Formula  Space group  System  Method  Remark  Surface energy [J/m^2]
KFeS2  C2/m  (001) surface  r²SCAN  -  0.16
BiPd3Te2  P63/mmc  (10-16) surface  r²SCAN+rVV10  -  0.80
orthorhombic HgTiMoO$_{6}$  Pbcn  (010) slab  r²SCAN  -  0.28
Li16Cu3Ag4AuSb8  P-4m2  (110) surface  r²SCAN+rVV10  -  0.88
α-PbO2-type MnF$_{2}$  -  (021) slab  r²SCAN  -  0.62
cinnabar-type HgSe  -  (11$\bar{2}$0) slab  r²SCAN+rVV10  -  0.37
tetragonal CuAlAs$_{4}$  P4$_{1}$  (001) slab  r²SCAN  may be polar  0.73
trigonal Mg$_{6}$Sn$_{2}$Sb  P$\bar{3}$m1  (01$\bar{1}$2) slab  r²SCAN  -  0.44
Sc10O6Se9  C2/m  (11-1) surface  r²SCAN+rVV10  -  0.79
monoclinic PbSn$_{2}$O$_{6}$  P2$_{1}$/c  (21$\bar{1}$) slab  r²SCAN  -  1.30
monoclinic LaRhPdSn$_{2}$  P2$_{1}$/m  (012) slab  r²SCAN  perhaps lowered by a distortion  1.11
monoclinic TlI$_{2}$  P2$_{1}$/c  (010) slab  r²SCAN+rVV10  perhaps lowered by a distortion  0.18
orthorhombic SiPF$_{7}$  Pmn2$_{1}$  (012) slab  r²SCAN+rVV10  -  0.11
chalcopyrite ZnGeSb$_{2}$  I$\bar{4}$2d  (103) slab  r²SCAN+rVV10  may be polar  0.78
monoclinic ordered In$_{0.8}$Ga$_{0.2}$N  P2$_{1}$  (101) slab  r²SCAN+rVV10  -  1.75
MgZn5Be4S10  Cm  (010) surface  r²SCAN  -  0.54